FeMnYSi₂ (space group I4̄m2, No. 119) by PET-OMat-S (machine-learned potential) -> shear modulus (Hill average) 66.74 GPa, Young's modulus (Hill average) 170.1 GPa, elastic constant C11 197.1 GPa, elastic constant C12 87.67 GPa, elastic constant C13 93.75 GPa, elastic constant C33 186.6 GPa
RhAgRb₂Cl₆, film with its surfaces parallel to the (101̄0) planes, thickness ≈ 12 Å, indices referred to the ordered cell, Na substituted for the outermost Rb by HISS -> calculated band gap 3.60 eV
Zr3NbBi, (001) film, about 11 Å thick (on the ordered crystal's own axes) by DFT-PBEsol -> calculated band gap 0.00 eV
Sn₃GeSe₄S₄ (space group P1, No. 1) by r2SCAN+D3(BJ) -> volume 28.9 Å³ per atom
Nb₂MgS₄ (space group Pnnm, No. 58), (001) surface plane, 6.7 Å thick film by DFT-r2SCAN -> mean distance to the nearest neighbour 2.415 Å, distance between the film's outermost nuclei 5.589 Å, shortest distance between two atoms 2.375 Å
VNb₂Ta₃N₃ (space group Cm, No. 8) by DFT-r2SCAN -> density 11.73 g/cm³, mean distance to the nearest neighbour 2.101 Å, lattice constant a 5.223 Å, lattice constant b 9.096 Å, lattice constant c 4.899 Å, β of the conventional cell 91.36 °
Ta₂Sr₃O₈ (space group R3̄m, No. 166) by DFT-HSE06 -> calculated widest gap near the Fermi level 5.743 eV, calculated gap between filled and empty levels 5.743 eV
Cu₂Ca₃O₄Br₂ (space group I4/mmm, No. 139) by HSE06+D3(BJ) (remark: doubtful: it includes the strain energy of another functional's geometry) -> formation energy -2.02 eV per atom